Formula & System & Functional & VRH Poisson's ratio & Polycrystalline longitudinal sound velocity [km s⁻¹] & Transverse wave speed c$_{T}$ in a polycrystalline solid [km s⁻¹] & Debye temperature from elastic constants [K] & lab value \\
\hline
cubic zinc(II) selenide & at a pressure of 2 GPa & PBE & 0.317 & 4.401 & 2.279 & 267.6 & ZnSe (F-43m) at ambient pressure: longitudinal speed of sound 4.27 km/s (298 K), transverse speed of sound 2.46 km/s, Debye temperature 271.7 K (calorimetric, extrapolated to 0 K); ZnSe (zinc blende, F-43m) at ambient pressure: Poisson's ratio 0.28 \\